Computed values

crystal	system	method	remark	energy change on ligand uptake [eV]
LaF3(0001)	reaction La* + F* + CH3SH(g) → La(SCH3)* + HF(g) at a top La atom (originally bonded to 9 F), 1.33 nm² cell	HSE06-D3(BJ)//r2SCAN+rVV10	not checked against measurements	0.42
bare amorphous Al2O3	reaction Al(hfac)* + Hhfac(g) → Al(hfac)2* + H* (on O) at a top Al atom (originally bonded to 3 O), 1.11 nm² cell	HSE06-D3(BJ)//r2SCAN+rVV10	not checked against measurements; a state may be metastable; crowded by its periodic images; one patch of a glass that a learned potential made	-1.87